Compound  Space group  Case  Functional  Result
Al<sub>2</sub>PAs  R3m, #160  under biaxial strain of -3.6% in the (11-20) plane, other dimensions fixed  GFN1-xTB (tight binding)  energy relative to the unstrained cell 30.93 meV/atom; mean in-plane stress, positive in tension -6.964 GPa
YScNb<sub>2</sub>O<sub>8</sub>  P2, #3  under biaxial strain of +1.5% in the (001) plane, other dimensions fixed  MACE-MPA-0 (machine-learned potential)  energy relative to the unstrained cell 5.389 meV/atom; mean in-plane stress, positive in tension 4.442 GPa
Zr<sub>4</sub>SSe<sub>7</sub>  -  free-standing 2D crystal, ε<sub>biax</sub> = -1.5% in plane  GFN1-xTB (tight binding)  energy relative to the unstrained cell 3.911 meV/atom; mean in-plane stress, positive in tension -0.993 N/m
alpha-PbO2-type TiO<sub>2</sub>  -  +0.5% uniaxial strain parallel to [001]  PET-MAD-S 1.6 (machine-learned potential)  energy relative to the unstrained cell 0.223 meV/atom; uniaxial stress, positive in tension 1.381 GPa
SrCaO2  R-3m  +2.4% uniaxial strain along [0001]  rigid-ion Morse (force field)  energy relative to the unstrained cell 2.718 meV/atom; uniaxial stress, positive in tension 2.492 GPa
pyrochlore Y<sub>2</sub>Mn<sub>2</sub>O<sub>7</sub>  -  under biaxial strain of +2% in the (110) plane, other dimensions fixed  SevenNet-0 (machine-learned potential)  energy relative to the unstrained cell 11.29 meV/atom; mean in-plane stress, positive in tension 7.477 GPa
Ta<sub>2</sub>WRu  P4/mmm, #123  -3% uniaxial strain parallel to [110]  PET-OMat-S (machine-learned potential)  energy relative to the unstrained cell 13.37 meV/atom; uniaxial stress, positive in tension -8.660 GPa
zinc blende ZnS  F-43m, #216  (001)-plane biaxial strain: -2%  Stillinger-Weber (force field)  energy relative to the unstrained cell 5.159 meV/atom; mean in-plane stress, positive in tension -2.321 GPa
33R-SiC  R3m, #160  -1.6% uniaxial strain parallel to [0001]  PET-OMAD-S+D3(BJ) (machine-learned potential)  energy relative to the unstrained cell 4.332 meV/atom; uniaxial stress, positive in tension -8.626 GPa
PtH<sub>4</sub>  I4<sub>1</sub>md, #109  (001)-plane biaxial strain: -1%  GGA-PBEsol  energy relative to the unstrained cell 0.459 meV/atom; mean in-plane stress, positive in tension -0.879 GPa
spinel ZnSc<sub>2</sub>O<sub>4</sub>  -  (001)-plane biaxial strain: +2%  rigid-ion Morse (force field)  energy relative to the unstrained cell 7.070 meV/atom; mean in-plane stress, positive in tension 4.670 GPa
Al<sub>3</sub>GaAs<sub>4</sub>  P-43m, #215  (111)-plane biaxial strain: -1.5%  r²SCAN  energy relative to the unstrained cell 5.845 meV/atom; mean in-plane stress, positive in tension -2.722 GPa
ZnSiN<sub>2</sub>  R3m, #160  (10-10)-plane biaxial strain: -1.5%  PET-OMAD-S (machine-learned potential)  energy relative to the unstrained cell 5.120 meV/atom; mean in-plane stress, positive in tension -5.239 GPa
TaW  Cmmm  +2.4% biaxial strain in the (001) plane  EAM (force field)  energy relative to the unstrained cell 23.24 meV/atom; mean in-plane stress, positive in tension 8.831 GPa
GeTe  -  free-standing 2D crystal, ε<sub>biax</sub> = -1% in plane  r²SCAN  energy relative to the unstrained cell 1.724 meV/atom; mean in-plane stress, positive in tension -0.491 N/m
HfZrS<sub>2</sub>Se<sub>2</sub>  P-3m1, #164  +3% uniaxial strain parallel to [1-100]  DFT-LDA  energy relative to the unstrained cell 7.754 meV/atom; uniaxial stress, positive in tension 3.737 GPa
Sb<sub>4</sub>SeTe<sub>5</sub>  R-3m, #166  under biaxial strain of -2.25% in the (001) plane, other dimensions fixed  PET-OMat-S+D3(BJ) (machine-learned potential)  energy relative to the unstrained cell 8.955 meV/atom; mean in-plane stress, positive in tension -2.227 GPa
HfTiZr<sub>2</sub>O<sub>8</sub>  I-42m, #121  (110)-plane biaxial strain: -0.75%  PET-OMat-S (machine-learned potential)  energy relative to the unstrained cell 0.465 meV/atom; mean in-plane stress, positive in tension -0.980 GPa
Al<sub>4</sub>Se<sub>3</sub>S  P3m1, #156  -1% uniaxial strain parallel to [11-20]  PET-OMAD-S+D3(BJ) (machine-learned potential)  energy relative to the unstrained cell 0.617 meV/atom; uniaxial stress, positive in tension -0.880 GPa
Ba<sub>2</sub>TiSnO<sub>6</sub>  Amm2, #38  +2% uniaxial strain parallel to [001]  r²SCAN  energy relative to the unstrained cell 3.067 meV/atom; uniaxial stress, positive in tension 3.886 GPa
Ga4TeSeS2  Fmm2, #42  -0.5% strain applied along the [001] axis  r²SCAN  energy relative to the unstrained cell 0.108 meV/atom; uniaxial stress, positive in tension -0.131 GPa
FeCo<sub>2</sub>Pt  Pmm2, #25  +1.6% uniaxial strain parallel to [010]  EAM (force field)  energy relative to the unstrained cell 2.362 meV/atom; uniaxial stress, positive in tension 4.055 GPa
LiFe<sub>6</sub>SnGe<sub>3</sub>  R3m, #160  (0001)-plane biaxial strain: -1.6%  SevenNet-l3i5 (machine-learned potential)  energy relative to the unstrained cell 4.014 meV/atom; mean in-plane stress, positive in tension -3.074 GPa
W<sub>4</sub>S<sub>7</sub>Te  Cm, #8  -1.6% uniaxial strain parallel to [100]  PET-MAD-S 1.6+D3(BJ) (machine-learned potential)  energy relative to the unstrained cell 3.329 meV/atom; uniaxial stress, positive in tension -3.507 GPa